First-principles data

Task: estimate the LAK with a full core hole on r2SCAN geometries result for an O atom (neighbours Ga at 1.82 Å (which has 4 O), Zn at 1.99 Å (4 O), In at 2.09 Å (5 O); 2.85 Å from the defect) at an O vacancy (charge +2; the missing O was bonded to 2 In and 1 Ga; nearest metals In at 2.2 Å, Ga at 2.9 Å, Zn at 3.2 Å, In at 3.4 Å and Ga at 3.8 Å) in amorphous 2:1:1 indium-gallium-zinc oxide (remark: such values missed their lab check; a learned potential made the glass).
Answer: shift of the onset of the O K-edge absorption (relative to the same atom without the defect) -0.54 eV and shift of the centroid of the O K-edge absorption (relative to the same atom without the defect) 0.00 eV

Q: What does PBE0-D3(BJ) on r2SCAN+rVV10 geometries give for the reaction Ge-Se + HBr → Ge-Br + H-Se of one molecule with one Ge-Se bond in a-GeSe2 (representative scissile bond of 2.65 Å, attacked Ge center 3-fold coordinated by Se, departing Se 3-fold by Ge, angled 97° and 105° from that bond) (remark: barely checked against measurements; a learned potential made the glass; probably about 0.2 eV too low, to judge by coupled cluster on molecules; the attacked bond doesn't fully break)?
A: The transition-state energy (relative to the free gas and the empty glass) is 0.96 eV and the activation barrier (from the molecule's lowest state beside the bond) is 0.96 eV.

Task: estimate the dielectric-dependent r2SCAN hybrid on r2SCAN geometries result for hafnium replacing germanium at the Shockley partial of 90° character in Ge [Fd-3m, cubic] (Burgers vector 1/6⟨112⟩, line along ⟨110⟩, glide plane (111), core structure: glide set, with the double-period reconstruction, one defect per 16.1 Å of line) (remark: the same calculation in r2SCAN missed its lab check in Si; an electronic state is unsure).
Answer: binding energy to the dislocation (positive if they attract, charge 0) 1.27 eV

Task: estimate the CCSD(T)//ωB97X-D3(BJ) result for the gas-phase dissociative electron attachment e⁻ + BMe2(OCH2CF3) → BMe(OCH2CF3) + CH3⁻ (remark: not checked against measurements).
Answer: thermochemical threshold energy at 0 K 4.35 eV

Q: What does PBEsol on HSE06 geometries give for a Rh-for-Mg substitution in MgO [Fm-3m, cubic] (charge +2, spin 1/2, about D4h symmetry)?
A: The net spin on all the Mg atoms is 0.02 electrons, the net spin on all the O atoms is 0.39 electrons and the net spin on all the Rh atoms is 0.59 electrons.

Q: What does DD-PBE0 on r2SCAN geometries give for an excess Ti atom in non-crystalline HfSiO4 (Fermi energy at midgap) (remark: not checked against measurements; a learned potential made the glass)?
A: The most stable charge state is 3 e.

Task: estimate the r2SCAN+rVV10 result for the reaction Zr* + 4 F* + 2 CH3COOH(g) → ZrF2(CH3COO)2(g) + 2 HF(g) at the added Zr atom (originally bonded to 6 F) on β-ZrF4(100) with one added ZrF4 unit (1.54 nm² cell) (remark: this method missed its lab check on which materials etch).
Answer: overall reaction energy per atom removed 2.21 eV

Task: estimate the r2SCAN+rVV10 result for the reaction CoCp(CO)2 → Co(C5H5)(CO)* + CO* (dissociative adsorption) on clean (110) surface of Ta (cell cross-section 1.23 nm² parallel to the surface) (remark: this method missed its lab check on barriers; a structure isn't fully relaxed).
Answer: activation barrier (from the adsorbed state) 0.42 eV and transition-state energy (relative to the separated reactants) -6.38 eV

Task: estimate the HSE06 on r2SCAN geometries result for an O atom (bonded to 3 In and 1 Zn; 2.80 Å from the defect) at interstitial H (charge +1; as a hydroxyl; nearest metals Zn at 2.5 Å, In at 2.6 Å, In at 2.6 Å, Zn at 2.7 Å and In at 2.8 Å) in amorphous In-Zn oxide (In:Zn = 2:1) (remark: such values missed their lab check; a learned potential made the glass).
Answer: quadrupole coupling C_Q of ¹⁷O -1.17 MHz

Task: estimate the rev-vdW-DF2 result for Ru(C6H6)(tmm) adsorbed on Ru(0001) precovered with 7.5 CO per nm² (1.59 nm² cell, tmm: trimethylenemethane).
Answer: shortest bond from adsorbate C to surface Ru 2.31 Å, longest Ru-C bond length within the adsorbate 2.31 Å and longest C-C bond length within the adsorbate 1.47 Å

Q: What does r2SCAN+rVV10//rev-vdW-DF2 give for the reaction Cu(hfac)(vtms)* + H* → Cu(vtms)* + Hhfac* on Al/Cu-terminated η2-CuAl(001) (axes b < c < a) (Hhfac: hexafluoroacetylacetone (enol), hfac: hexafluoroacetylacetonate, vtms: vinyltrimethylsilane, SiC5H12) (remark: the same calculation in rev-vdW-DF2 missed its lab check; the saddle is only one stage's, and another may be higher; DFT didn't follow the whole path)?
A: The activation barrier from the separately adsorbed reactants is 1.43 eV.

Task: estimate the DD-r2SCAN result for Rh on In's site in bixbyite In2O3 [Ia-3] (on the In site with 6 O neighbours at a mean 2.18 Å, net spin 2 μB at charge +2 and 1 μB at charge +1) (remark: the host itself traps this carrier about as well).
Answer: transition level above valence band (+2/+1) 0.84 eV and transition level below conduction band (+2/+1) 2.68 eV